Calculated properties

tetragonal Y5Ir3 (space group P4/ncc); r2SCAN; bulk elastic modulus 89 GPa